Simulation summary

(100)-oriented HgK₂O₂ surface (space group I4/mmm), 5.8 Å film | HSE06@PBE | E_vac − E_CBM: 2.4 eV
MoVSTe₃ (space group P3m1) | DFT-LDA | DOS near E_F (about ±0.4 eV): 0.452 states/eV per atom | electron spin polarization in an energy window around E_F: -13.65 % | maximum spin magnetic moment on a single atom: 0.748 μ_B
Sb₂Te₃ (antimony telluride) (space group R3̄m), free-standing 2D crystal, 3 layers | revPBE+D3(BJ) (remark: doubtful: the gap is so narrow that the bands may be inverted) | harmonic mean of the directional hole effective masses: 0.214 mₑ
Si4CGe3 (space group R3m), neutral Ge-on-Si antisite (site 3 of 4), 32-atom cell, from the pure elements | r2SCAN meta-GGA | formation enthalpy: 0.4 eV
SnZnNa₂O₄ (space group C2/m) | SevenNet-0 (machine-learned potential) | heat of formation: -1.7 eV per atom
Li₂CN₂ (lithium cyanamide) (space group I4/mmm), P at the N position (P_N), 1 in 18 | HSE06@PBE | calculated widest DOS gap near the Fermi level E_F: 4.031 eV | calculated energy separation between the highest filled and lowest empty states: 4.031 eV
(010)-oriented W₂VCN₂ surface (space group Amm2), 7.1 Å film | r2SCAN+rVV10 (remark: doubtful: it includes the strain energy of another functional's geometry) | specific surface energy: 3.3 J/m²
TaMoS3Se (space group P3m1), neutral Se-on-Mo antisite, 24-atom cell, from the pure elements | PET-OMat-S (machine-learned potential) (remark: doubtful: it includes the strain energy of another functional's geometry) | formation enthalpy: 5.5 eV
BiLiCl₄ (space group C2/m) | PBE+D3(BJ) (remark: without LO-TO splitting) | ω_max(Γ): 271 cm^-1
(010)-oriented ordered Ge₀.₂₅Si₀.₇₅ surface (space group Imm2), 12.8 Å film, hydrogen-capped | rev-vdW-DF2 | surface formation energy with respect to the bulk and H₂ molecules: 0.354 J/m²
BiSb3Se6 (space group Cm) | rev-vdW-DF2 | lattice parameter along the a axis: 7.087 Å | length of lattice vector b: 4.088 Å | length of lattice vector c: 19.12 Å | crystallographic density D_x: 6.332 g/cm^3 | ⟨d_NN⟩: 2.868 Å | mean Se–neighbor distance (3 nearest neighbors): 2.893 Å
InAs, (110) film, about 13 Å thick | PBE0@PBE | VBM depth below vacuum: 5.5 eV
Mn3VIn2B4 (space group Cm) | DFT (PBE) | DOS near E_F (about ±0.4 eV): 0.673 states/eV per atom | electron spin polarization in an energy window around E_F: -5.95 % | maximum spin magnetic moment on a single atom: 1.551 μ_B
Lu4MgHgS8 (space group F-43m) | DFT (PBEsol) | crystallographic density D_x: 6.024 g/cm^3 | ⟨d_NN⟩: 2.546 Å | lattice parameter along the a axis: 10.92 Å | mean Hg–neighbor distance (4 nearest neighbors): 2.533 Å | mean Mg–neighbor distance (4 nearest neighbors): 2.480 Å
InB₂N₃ (space group P6₃/mcm) | rev-vdW-DF2 | lattice parameter along the a axis: 4.896 Å | length of lattice vector c: 7.044 Å | crystallographic density D_x: 4.053 g/cm^3 | ⟨d_NN⟩: 1.567 Å | mean B–neighbor distance (3 nearest neighbors): 1.473 Å
CdAs (space group Pbca), (010) surface, 11.7 Å film | DFT (PBEsol) | E_vac − E_CBM: 4.2 eV